First-principles data

La₂PtPdP₂ (lanthanum platinum palladium phosphide) in P6̄m2 by r2SCAN meta-GGA → enthalpy of formation -1.51 eV/atom
LuAP in P2₁/m by MACE-MPA-0 (machine-learned potential) → enthalpy of formation -3.51 eV/atom
Y-Zr-Pt-Pd compound YZrPtPd in F4̄3m by MACE-MPA-0 (machine-learned potential) → enthalpy of formation -0.86 eV/atom
In2Ga3P2Sb3 in R3m by r2SCAN meta-GGA → enthalpy of formation -0.24 eV/atom